Calculated properties

Nb11VSi11B (Amm2) by r2SCAN → magnetization M 0.00 μ_B/atom
Ti8CN2 (C2/m, No. 12) by r2SCAN → magnetization M 0.00 μ_B/atom